compound  space group  system  theory  remark  result
ZrC  #225  tungsten impurity atoms dissolved, Δμ_i ≤ 0 and vacancy E_f ≥ 0 as the only bounds on the rich limits, no limits from other compounds  RPBE on r2SCAN geometries  the same calculation in r2SCAN missed its lab check; this route is in doubt  equilibrium activation energy of diffusion by Zr vacancies, from its most stable site (Zr-rich) 11.53 eV; equilibrium activation energy of diffusion by Zr vacancies, from its most stable site (C-rich) 10.65 eV
monoclinic HfO2  P21/c  C on O's site next to Sn on Hf's site, on the O site with 3 Hf neighbours at a mean 2.08 Å, net spin 1 μB at charge +3 and 0 μB at charge +2  DD-r2SCAN  it has rearranged away from the named sites; one charge is never the lowest (negative U)  mass-weighted displacement ΔQ between the charge states (+3/+2) 2.57 amu^½ Å; largest displacement of an atom between the charge states (+3/+2) 0.28 Å